First-principles data

Q: What does r2SCAN meta-GGA give for H_i in a-In-Mg-O (In:Mg = 5:1) (charge state +1, hydroxyl group, O–Mg bonds 2.16 and 2.21 Å, O–In bond 2.20 Å, nearest H···O contact 2.05 Å) (remark: a learned potential made the glass; this method's wavenumbers just missed their lab check)?
A: The harmonic wavenumber of the O–H stretching mode is 3758 1/cm, the r(O–H) is 0.964 angstrom and the H Bader charge is 0.54 e.